DFT results

- Ag$_2$Ca$_4$GaZn(11$\bar{2}$0) (R$\bar{3}$m), 12.8 Å film: GAM work function φ 3.01 eV